butanal adsorbed on Mo(110), with half a layer of O in threefold hollows (2×1), coverage 0.89 per nm², intact / rev-vdW-DF2 / shortest bond from adsorbate O to surface Mo: 2.06 Å
reaction H2* → 2 H* on Ru(0001) precovered with 1.3 cymene per nm², 1.59 nm² cell, cymene: p-cymene / RPBE//rev-vdW-DF2 (remark: the top lies below the separated reactants or products) / reverse activation barrier from the separately adsorbed products: 0.73 eV / energy of the transition state relative to the gas-phase reactant: -0.21 eV